DFT results

Compound; Space group; Case; Theory; Remark; Result
H-loss channel forming Ir(CO)₂⁻ in DEA to gaseous IrH(CO)₂; -; -; CCSD(T)//ωB97X-D3(BJ); not checked against measurements; thermochemical reaction threshold ΔE(0 K) 0.69 eV
β-Si₃N₄(0001) termination carrying 6.0 NH₂ + 6.0 NH per nm²; -; "surface Si atom (bonded to 3 N, and to N of the adsorbate; 1.4 Å below the adsorbate-free surface's top heavy atom) beside reacted NH (turned into H3N2 (with NH2 from the slab, on Si)), surface concentration Γ = 0.67 nm⁻²"; HSE06 ΔSCF on r²SCAN+rVV10 geometries; "its lab check passed, but had no case like this; other products may be lower"; "Si 2p3/2 core-electron binding energy (CEBE) from the adsorbate-free substrate's vacuum level on a scale anchored to one measured line 104.73 eV; EB(Si 2p3/2) − EB(substrate Si 2p3/2) 0.05 eV"
gaseous InMe(OH); -; name: hydroxo(methyl)indium; binary-encounter-Bethe (BEB) theory on Hartree-Fock orbitals with an ωB97M-V threshold; not checked against measurements; "Maxwell-averaged electron ionisation rate coefficient ⟨σv⟩ at Te = 2 eV 4.4e-16 m³/s; Maxwell-averaged electron ionisation rate coefficient ⟨σv⟩ at Te = 3 eV 2.6e-15 m³/s; Maxwell-averaged electron ionisation rate coefficient ⟨σv⟩ at Te = 5 eV 1.4e-14 m³/s; Maxwell-averaged electron ionisation rate coefficient ⟨σv⟩ at Te = 10 eV 6.3e-14 m³/s"
methylated amorphous SiO2 (a model of SiOCH), with 2.8 Si-CH3 and 1.4 OH per nm²; -; "pentakis(dimethylamido)tantalum adsorbed on a full inhibitor layer of bis(dimethylamino)dimethylsilane (bound by SiMe2(NMe2)2 + H* → SiC4H12N* + C2H7N; 0.7 per nm²), 1.45 nm² cell"; ωB97M-V//r²SCAN+rVV10; "not checked against measurements; one patch of a glass that a learned potential made; the slab may have a lower form"; adsorption energy for molecular (undissociated) adsorption, negative if favourable -0.85 eV
amorphous In-Zn oxide (In:Zn = 1:2); -; 24 In atoms, defect-free, quenched sample 2; LAK on r²SCAN geometries; "such values missed their lab check, which had only other elements; a learned potential made the glass"; "¹¹⁵In C_Q magnitude averaged over all sites 176 MHz; mean absolute value of C_Q (e²qQ/h) for ¹¹⁵In in the 10 InO5 polyhedra 174 MHz; mean absolute value of C_Q (e²qQ/h) for ¹¹⁵In in the 12 InO6 polyhedra 172 MHz"
formation of the ZnCl(OH₂)⁺/Cl⁻ ion pair in electron collisions with free ZnCl₂(OH₂) molecules; -; -; PBE0-D3(BJ)//ωB97X-D3(BJ); not checked against measurements; thermochemical reaction threshold ΔE(0 K) 7.75 eV
elemental rhodium; Fm-3m, cubic; hop of a single Nb impurity into an adjacent Rh vacancy, d = 2.69 Å, Δ(x, y, z) = (0, 0.5, 0.5) in fractional coordinates; r²SCAN; not checked against measurements; activation barrier for the jump 1.56 eV
Y,Ta-codoped polar orthorhombic Hf₀.₅Zr₀.₅O₂ (Pca2₁) with 6.25% Y and 6.25% Ta on the cation sites; -; (001) film, +2% biaxial strain, Hf₁₄Zr₁₄Y₂Ta₂O₆₄ SQS cell, single domain, axis 1 = long axis, axis 3 ∥ P (fluorite reference); GGA-PBEsol; not checked against measurements; "piezoelectric tensor element e33 -2.15 C/m²; piezoelectric tensor element e31 -3.11 C/m²; piezoelectric tensor element e32 -1.99 C/m²; piezoelectric tensor element e15 -0.60 C/m²; piezoelectric tensor element e24 0.52 C/m²"
clean copper (100) surface; -; ordered monolayer of the carboxylic acid C7H6O2 (R-COOH → RCOO* + ½ H2, R = phenyl), 3.94 × 10¹⁴ molecules/cm², 2 per cell; rev-vdW-DF2; not checked against measurements; "per-molecule reaction energy ΔEr (from the uncoated surface and gaseous reactant, ΔEr < 0 favorable) -1.25 eV; SAM formation energy per area vs the unfunctionalized surface and gas-phase precursor (favorable when negative) -4.9 eV/nm²; work function Φ of the uncoated substrate 4.84 eV"
4H-SiC; P63mc; vanadium (V, which isn't a vacancy) on Si's site, on the quasi-cubic site of Si, net spin 0 μB at charge +1 and 1 μB at charge 0; r²SCAN; such values missed their lab check; "relaxation energy in charge state +1, from the equilibrium geometry of charge state 0 0.32 eV; S (q = +1, from the q = 0 geometry) 3.7; effective vibrational energy ħΩ of the charge +1 state along the +1/0 configuration coordinate 78 meV; relaxation energy in charge state 0, from the equilibrium geometry of charge state +1 0.32 eV; S (q = 0, from the q = +1 geometry) 3.7; effective vibrational energy ħΩ of the charge 0 state along the +1/0 configuration coordinate 77 meV"
pair of neutral Zr and Lu atoms in vacuum; -; lowest state identified, atoms colliding head-on, vs. initial relative kinetic energy; scalar-relativistic LDA; not checked against measurements; "closest-approach distance at 1 eV 1.856 angstrom; closest-approach distance at 3 eV 1.773 angstrom; closest-approach distance at 10 eV 1.616 angstrom; closest-approach distance at 30 eV 1.412 angstrom; closest-approach distance at 100 eV 1.156 angstrom; closest-approach distance at 300 eV 0.927 angstrom"
reaction Ni(iPr-amd)2* → Ni(CH3CH(CH2)NC(CH3)NCH(CH3)CH3)(iPr-amd)* + H* on Al/Ni-terminated NiAl(110) precovered with 8.5 H per nm²; -; 1.64 nm² cell, iPr-amd: N,N'-diisopropylacetamidinate; rev-vdW-DF2; "this method missed its lab check on clean surfaces' barriers; the clean surface was searched harder than the layer; it binds differently on the clean surface"; ETS(covered) − ETS(clean), both relative to the gas phase 1.30 eV